DFT results

formula; case; method; remark; charge state with the lowest formation energy at every Fermi level in the In0.5Ga0.5As gap [e]
near-interface V_O plus F for Al2O3 on As-terminated In0.5Ga0.5As(001); interface 1 (upper In0.5Ga0.5As(001), As-terminated, against Al2O3) + 5.2 Å into a-Al2O3; HSE06; "one site in one model; shallow levels aren't counted"; 1